Within r2SCAN+rVV10, Cs4BiH (Cmc2_1) is found to have a V/N of 45.4 Å3/atom.